Compound	Space group	System	Method	Remark	Result
VNi2Si3	R3m	neutral missing nickel atom (Va_Ni) (next to 5 Si and 3 V), 24-atom supercell	PBEsol	-	density of states within about 0.4 eV of the Fermi level 0.531 states/eV per atom
gray antimony (Sb)	-	-	TM	-	density of states within about 0.4 eV of the Fermi level 0.175 states/eV per atom
Nb5B2P	I4/mcm	selenium on the phosphorus site (Se_P), 12.5% Se substitution	PBEsol	-	density of states within about 0.4 eV of the Fermi level 0.302 states/eV per atom
Ag5InSn	P4/mmm	neutral tin-on-silver antisite (Sn_Ag) (12-fold site), 28-atom supercell	LDA	doubtful	density of states within about 0.4 eV of the Fermi level 0.339 states/eV per atom
LuFe4Cu3O12	Im-3	-	SOGGA	-	density of states within about 0.4 eV of the Fermi level 0.584 states/eV per atom; spin polarisation near the Fermi level -26.35 %; largest spin moment on one atom 2.482 μB
Nb2Pd9Bi	P4/mmm	-	r2SCAN	-	density of states within about 0.4 eV of the Fermi level 0.662 states/eV per atom
HfCu4Zn4	I4/mmm	gallium on the zinc site (Ga_Zn), 1/12 substitution	r2SCAN+SOC	-	density of states within about 0.4 eV of the Fermi level 0.318 states/eV per atom
ScFe3	R-3m	Al substituting for Fe (site 2 of 3), 2.78% Al	PBEsol	-	density of states within about 0.4 eV of the Fermi level 0.966 states/eV per atom; spin polarisation near the Fermi level -3.82 %; net spin moment of the cell 49.79 μB; largest spin moment on one atom 1.875 μB
Ta2Nb4CN5	C2/m	neutral missing niobium atom (V_Nb) (next to 6 N), 36-atom supercell	PBEsol	-	density of states within about 0.4 eV of the Fermi level 0.296 states/eV per atom
FrCrN2	Fd-3m	molybdenum on the chromium site (Mo_Cr), 1/8 substitution	rMS-RPBEl	-	density of states within about 0.4 eV of the Fermi level 0.405 states/eV per atom
Sc4RhPdGa2	R-3m	-	HSE06	-	density of states within about 0.4 eV of the Fermi level 0.453 states/eV per atom
beta-thorium disilicide	-	neutral interstitial silicon (Si_i), 24-atom supercell	HSE06	-	density of states within about 0.4 eV of the Fermi level 0.477 states/eV per atom